DFT results

1. Co$_{3}$Si (space group No. 221): rev-vdW-DF2 elastic tensor component C$_{12}$ 198.3 GPa, elastic tensor component C$_{44}$ 169.1 GPa, maximum local spin moment 0.320 μB, ν$_{H}$ 0.289
2. Ni3Cd (space group I4/mmm): r2SCAN elastic tensor component C$_{12}$ 148.1 GPa, elastic tensor component C$_{13}$ 142.7 GPa, elastic tensor component C$_{33}$ 209.9 GPa, elastic tensor component C$_{44}$ 75.27 GPa, maximum local spin moment 0.675 μB, ν$_{H}$ 0.354